DFT results

| compound | space group | functional | result |
|---|---|---|---|
| TmZrSb | I4/mmm | DFT (r2SCAN) | 5d orbital population per Tm atom (occupied states) 2.2; occupied Tm 5d band center relative to the Fermi level -2.04 eV; 4d orbital population per Zr atom (occupied states) 3.2; occupied Zr 4d band center relative to the Fermi level -1.48 eV; 5s orbital population per Sb atom (occupied states) 1.4; occupied Sb 5s band center relative to the Fermi level -10.09 eV |
| YbCdP2O7 | P-1 | DFT (r2SCAN) | 3p orbital population per P atom (occupied states) 1.0; occupied P 3p band center relative to the Fermi level -9.66 eV; 2p orbital population per O atom (occupied states) 4.7; occupied O 2p band center relative to the Fermi level -7.47 eV |
| Sr<sub>2</sub>Y<sub>3</sub>Te<sub>6</sub> | C2/m | r2SCAN+rVV10 | 4d orbital population per Y atom (occupied states) 2.0; 5s orbital population per Te atom (occupied states) 1.7; occupied Te 5s band center relative to the Fermi level -12.08 eV; 5p orbital population per Te atom (occupied states) 4.9; occupied Te 5p band center relative to the Fermi level -3.68 eV |
| Mo<sub>2</sub>As<sub>3</sub> | C2/m | DFT (r2SCAN) | 4d orbital population per Mo atom (occupied states) 5.4; occupied Mo 4d band center relative to the Fermi level -2.70 eV; 4s orbital population per As atom (occupied states) 1.6; occupied As 4s band center relative to the Fermi level -11.32 eV; 4p orbital population per As atom (occupied states) 3.3; occupied As 4p band center relative to the Fermi level -3.64 eV |
| C<sub>19</sub>H<sub>17</sub>NaO<sub>19</sub>Zn<sub>3</sub> | P1 | r2SCAN+rVV10 | 2p orbital population per O atom (occupied states) 4.9; centre of gravity of the occupied O 2p states with respect to the top of the valence band -3.27 eV |
| Sr3Au2Al7 | R-3m | DFT (r2SCAN) | 5d orbital population per Au atom (occupied states) 9.6; occupied Au 5d band center relative to the Fermi level -5.42 eV; 3p orbital population per Al atom (occupied states) 2.5; occupied Al 3p band center relative to the Fermi level -2.81 eV |
| HfSnAs<sub>2</sub> | P-6m2 | DFT (r2SCAN) | 5d orbital population per Hf atom (occupied states) 2.8; 5s orbital population per Sn atom (occupied states) 1.8; occupied Sn 5s band center relative to the Fermi level -6.12 eV; 5p orbital population per Sn atom (occupied states) 1.9; 4s orbital population per As atom (occupied states) 1.6; occupied As 4s band center relative to the Fermi level -11.12 eV |
| Ti(PO4)F | C2/c | DFT (r2SCAN) | 3d orbital population per Ti atom (occupied states) 1.9; centre of gravity of the occupied Ti 3d states with respect to the top of the valence band -4.02 eV; 3p orbital population per P atom (occupied states) 1.0; centre of gravity of the occupied P 3p states with respect to the top of the valence band -5.03 eV; 2p orbital population per O atom (occupied states) 4.9; centre of gravity of the occupied O 2p states with respect to the top of the valence band -2.71 eV |